Calculated properties

When trigonal RbCdAsF6 (space group P312) is calculated with r2SCAN, the formation enthalpy is -2.4 eV/atom.
When YCu2O4 (space group C2/c) is calculated with r2SCAN, the C46 is -6.7 GPa.